Calculated properties

At the rev-vdW-DF2 level, the cleavage of adsorbed NH3 to adsorbed NH2 plus adsorbed H on Mo(110) precovered to 1.1 PhMe per nm² (1.75 nm² cell) shows a N-H distance in the transition state (breaking bond) of 1.33 Å, a magnitude of the transition state's imaginary frequency (rigid slab) of 1289 cm-1, a net Bader charge on the adsorbate in the transition state of -0.34 e and a zero-point correction to the forward barrier of -0.18 eV. At the rev-vdW-DF2 level, CH2CNH(ads) → CH2CN(ads) + H(ads) on RuAl(110) with mixed Al/Ru termination shows a N-H distance in the transition state (breaking bond) of 1.47 Å, a magnitude of the transition state's imaginary frequency (rigid slab) of 1188 cm-1, a net Bader charge on the adsorbate in the transition state of -1.03 e and a zero-point correction to the forward barrier of -0.19 eV. According to rev-vdW-DF2, the reaction NH3* + Br* → NH2* + HBr* on the W(110) surface (remark: a lower path, on which other bonds change too, may exist) has a N-H distance in the transition state (breaking bond) of 1.83 Å, a H-Br distance in the transition state (forming bond) of 1.58 Å, a magnitude of the transition state's imaginary frequency (rigid slab) of 170 cm-1, a net Bader charge on the adsorbate in the transition state of -0.55 e and a zero-point correction to the forward barrier of -0.20 eV. According to rev-vdW-DF2, NH3_ads + Cl_ads → NH2_ads + HCl_ads on mixed Al/Cu-terminated η2-CuAl(001) (b < c < a) has a N-H distance in the transition state (breaking bond) of 2.01 Å, a H-Cl distance in the transition state (forming bond) of 1.33 Å, a magnitude of the transition state's imaginary frequency (rigid slab) of 135 cm-1, a net Bader charge on the adsorbate in the transition state of -0.88 e and a zero-point correction to the forward barrier of -0.14 eV. According to rev-vdW-DF2, the reaction NH3* + F* → NH2* + HF* on Al-terminated Ni2Al3(10-11) has a N-H distance in the transition state (breaking bond) of 1.92 Å, a H-F distance in the transition state (forming bond) of 0.97 Å, a magnitude of the transition state's imaginary frequency (rigid slab) of 69 cm-1, a net Bader charge on the adsorbate in the transition state of -0.98 e and a zero-point correction to the forward barrier of -0.07 eV.